compound, case, method, E_vac − E_CBM [eV]
B2PN, "2D form, biaxially strained in plane by +1.5%", r2SCAN, 3.04